We ran rev-vdW-DF2 on SiH3N(CH3)2 adsorbed on Ni/Si-terminated NiSi(111) precovered with 1.9 Me-amd per nm² (1.54 nm² cell, Me-amd: N,N'-dimethylacetamidinate) (remark: the search may have missed a lower arrangement of the layer; a rough estimate, and no saddle) and found that its energy to press the molecule through the layer, relative to the gas is 0.12 eV. When TiF4/Al3Ti(110) (Al termination, CH3 precoverage 7.1 nm⁻²) (slab cell with a surface area of 1.4 nm²) is calculated with RPBE//rev-vdW-DF2 (remark: the layer has a lower arrangement that the search missed; the search may have missed a lower arrangement of the layer; the layer is metastable; a rough estimate, and no saddle), the energy to press the molecule through the layer, relative to the gas is 1.91 eV. We ran rev-vdW-DF2 on SiH4 on F-precovered Rh(111) (11.9 F/nm²) (slab cell with a surface area of 1.01 nm²) (remark: a rough estimate, and no saddle) and found that its energy to press the molecule through the layer, relative to the gas is 0.42 eV. We ran RPBE//rev-vdW-DF2 on SiH3Cl on Co/Si-terminated CoSi(100) in the presence of preadsorbed PF3 (4.3 × 10¹⁴ cm⁻²) (slab cell with a surface area of 1.17 nm²) (remark: a rough estimate, and no saddle; the path's top lies elsewhere) and found that its energy to press the molecule through the layer, relative to the gas is 1.63 eV.